Calculations on Si incorporated on the O sublattice (Si(O)) in YAG (Al5Y3O12) (Ia-3d) with r2SCAN with HSE06 band edges (remark: an unsure finite-size correction; such peaks were too low in GaN) yield an emission peak if radiative (hole capture at charge +2) of 2.01 eV. Calculations on gaseous GeMeBr2 (name: dibromo(methyl)germanium) with PBE0-D3(BJ)//ωB97X-D3(BJ) (remark: not checked against measurements) yield a vertical ionization energy of 8.47 eV, an adiabatic ionization energy of 7.48 eV, a vertical electron affinity of 2.04 eV, an adiabatic electron affinity of 2.87 eV and an anion vertical detachment energy of 3.42 eV.